Simulation summary

## C16H4F6P2S2 in P-1
DFT (PBEsol) results
theoretical minimum direct band gap: 1.700 eV

## Ag4SnSiS6 in Cm, sheared by +4.5% between the [100] and [010] axes
HISS results
theoretical minimum direct band gap: 1.655 eV
energy relative to the unstrained structure: 2.538 meV per atom
τ_shear: 0.791 GPa

## Zn2Si2PSb2As in C2, (001)-plane biaxial strain: +4.5%
WC results
remark: doubtful: the gap is so narrow that the bands may be crossed or inverted
theoretical minimum direct band gap: 0.035 eV

## Hg3BeTe4 in R3m
HSE12 results
theoretical minimum direct band gap: 0.780 eV